Computed values

SrPbAlTaO6 in F-43m | WC (remark: doubtful: the cell and its end members may not have kept one structure) | energy of mixing from Sr2AlTaO6 and Pb2AlTaO6 in the Fm-3m structure: -0.851 meV/atom